DFT results

- CuPdO2 (Pmmm, no. 47): Meep, on r2SCAN+U wire-grid extinction ratio at 365 nm 6.8 dB, wire-grid transmittance at 365 nm 80 %
- Co2Ni2ZnSi5 (P-3m1, no. 164): PBEsol volume 12.0 Å³ per atom
- In2Ti5O12 (C2/m, no. 12): r²SCAN formation energy -2.88 eV per atom
- MgHfH4 (P63mc, no. 186): the Boltzmann equation for a metal (r2SCAN, scaled by Ziman's formula, with PBEsol's spin-orbit correction) phonon-limited resistivity at 77 K by Ziman's formula in r2SCAN, with any correction for spin-orbit coupling 3.05 μΩ cm
- NbMoSi (Fmmm, no. 69), spin-orbit: if heavy: isotropic Eliashberg theory in r2SCAN superconducting temperature by isotropic Eliashberg theory in r2SCAN, with any correction for spin-orbit coupling 6.7 K
- SmHfZr4GeNbO16 (P2), (001) surface: r²SCAN surface energy 1.50 J/m²
- ZrSe2S (P21/m, no. 11): HSE06 calculated least direct gap 1.39 eV
- Sb2Te2S (R-3m, no. 166): r2SCAN+D4 shear modulus 18 GPa, Young's modulus 45 GPa
- Na2BiSbS4 (P21/m, no. 11), (011) surface: r²SCAN surface energy 0.30 J/m²
- ZnAl4 (R-3m): r²SCAN shear modulus 37 GPa, Young's modulus 97 GPa
- Er2O2S (P-3m1, no. 164): r²SCAN electronic permittivity behind the polarons 4.74, static permittivity behind the polarons 12.8
- 2H-CrS2 (P63/mmc, no. 194), (0001) surface: r2SCAN+rVV10 ionization potential 6.31 eV